When a free-standing (101) film of 8 cation layers cut from polar orthorhombic (Pca21) ZrO2 (polar axis c, with 1 × (O replaced by NH) on each face per 37 Å² cell) is calculated with PBEsol on r2SCAN+rVV10 geometries (remark: not checked against measurements; it may have no barrier to the lower form; sensitive to the arrangement of H; only metastable), the vacuum level difference between the polar faces (positive minus negative) is -2.09 eV.
We ran PBEsol on r2SCAN+rVV10 geometries on a free-standing (111) film of 5 cation layers cut from polar orthorhombic (Pca21) Hf0.5Zr0.5O2 (polar axis c, Hf and Zr in alternate planes, with 1 HCl taken up on each face per 45 Å² cell) (remark: not checked against measurements; sensitive to the arrangement of H) and found that its vacuum level difference between the polar faces (positive minus negative) is -1.44 eV.
When a freestanding (001)-oriented HfO₂ thin film 6 cation layers thick, cut from the ferroelectric orthorhombic Pca2_1 phase (polar axis c, 1×2 cell, with 1 × (OH⁻ added on the positive face and H⁺ added on the negative face) per 52 Å² cell) is calculated with r2SCAN on r2SCAN+rVV10 geometries (remark: not checked against measurements; sensitive to the arrangement of H), the vacuum level difference between the polar faces (positive minus negative) is 0.75 eV.